Calculated properties

We ran PET-OMat-S (machine-learned potential) on Sr3Ir2S7 in C2/m and found that its incompressibility is 62 GPa. When titanium orthosilicate (TiSiO4) in P2 is calculated with rigid-ion Morse (force field), the incompressibility is 18 GPa.